Computed values

rhombohedral La₂RuAlO₆ in R3̄, #148, (112̄0) surface, 8.3 Å thick film / r²SCAN / surface energy: 1.3 J/m²
CoAg3Al4 in C222 / LDA / theoretical band gap: 0.0 eV